Computed values

GGA-PBEsol predicts that La2CuNi2 (Immm) has a phonon-limited resistivity at 300 K of 64.3 μΩ cm.